Simulation summary

Pd2Ag2Au7 (Immm, #71); DFT-r2SCAN; minimum palladium–gold bond distance d_min: 2.74 Å; minimum silver–gold bond distance d_min: 2.82 Å
NaYCu2Sb2 (P-3m1, #164); DFT-r2SCAN; colour parameter L*: 71; CIE a*: 5; CIELAB b*: 4; C* (CIELAB color): 6